Simulation summary

- one Re atom on free-standing monolayer 1H-WS2 with two neighbouring empty S columns, where it lands: r2SCAN+rVV10 Bader charge of Re -0.06 e, Hirshfeld moment of Re 0.80 μB, net spin moment 1 μB, shortest Re-W distance 2.35 Å, shortest Re-S distance 2.39 Å
- AlRu [Pm-3m, cubic], Re diffusing by the vacancy mechanism, starting from Re_Ru + V_Ru, lowest-energy pair with Re moved to the Al site: DFT (r2SCAN) Bader charge of Re (in the lowest state) -0.19 e, magnetic moment of Re (in the lowest state) 0 μB, relaxation volume (in the lowest state) 2.2 Å³, shortest Re-Ru distance (in the lowest state) 2.47 Å, shortest Re-Al distance (in the lowest state) 2.70 Å
- isolated Re atom on defective free-standing ML 1T-HfSe2 (one V_Se, upper Se sublayer), as-landed position, atom supplied from below: r2SCAN+rVV10 Bader charge of Re -0.30 e, shortest Re-Se distance 2.43 Å, shortest Re-Hf distance 2.73 Å
- AlRh [Pm-3m, cubic], Re diffusing by the vacancy mechanism, occupying the Al lattice site, associated with a missing Al atom: DFT (r2SCAN) Bader charge of Re (at the transition state) 0.46 e, magnetic moment of Re (at the transition state) 1.89 μB, relaxation volume (at the transition state) 7.0 Å³, shortest Re-Rh distance (at the transition state) 2.30 Å